The reaction H(g) + Cl* → HCl(g) (abstraction by a radical) at a surface Si atom that is rebonded to a step on Cl-terminated Si(001)-(2×1) stepped surface whose SB step edges are rebonded (A = 4.73 nm² per surface cell) was studied in transition-state theory on rev-vdW-DF2//r²SCAN+rVV10 (remark: r2SCAN+rVV10 missed its lab check on barriers), where its log10 of the reaction rate per free site in s⁻¹ from the gas at 1 Torr and 400 °C equals 5.2 and its log10 of the reaction rate per free site in s⁻¹ from the gas at 1 Torr and 600 °C equals 5.4.
Within transition-state theory on RPBE//r²SCAN+rVV10, the etch step (*NH)(*O)2SiF + H2O(g) → (*NH)(*O)SiF(OH) + *OH (H2O breaking the Si-O back bond; NH in place of one of the site's O neighbours) on α-cristobalite SiO2(101) with 4.9 single silanols per nm² (1.63 nm² cell) (remark: r2SCAN+rVV10 missed its lab check on barriers; a higher saddle may lie on the way) is found to have a log10 of the reaction rate per free site in s⁻¹ from the gas phase at 1 Torr and 25 °C of -24.4, a log10 of the reaction rate per free site in s⁻¹ from the gas phase at 1 Torr and 250 °C of -13.2, a log10 of the reaction rate per free site in s⁻¹ from the gas phase at 1 Torr and 600 °C of -7.2, a log10(k/s⁻¹) for barrier crossing from the adsorbed state at 25 °C of -18.7, a log10(k/s⁻¹) for barrier crossing from the adsorbed state at 250 °C of -5.7 and a log10(k/s⁻¹) for barrier crossing from the adsorbed state at 600 °C of 1.2.